Calculated properties

C_N–Ge_Al in wurtzite AlN [P6₃mc, #186] was studied in r2SCAN, where its metastable trap level Et − Ev (-/2-) equals 4.49 eV.
Ti_In–Zn_In in bixbyite In₂O₃ was studied in HSE06 (remark: the host may rearrange around Ti_In–Zn_In(+2); shallow levels aren't counted), where its highest stable charge state equals 2 e.
Be_Si in tetragonal Ag₂BeSiS₄ [I-4, #82] was studied in r2SCAN with HSE06 band edges (remark: further charges may be stable), where its trap level Et − Ev (-/2-) equals 1.32 eV and its trap depth Ec − Et (-/2-) equals 2.06 eV.
Within HSE06, a (110)-oriented surface of tetragonal Mg₂SnSiAs₄ [I-4, #82] (outermost layer MgSiAs₂, subsurface As, from the bulk band edges) is found to have an ionization potential of 5.66 eV.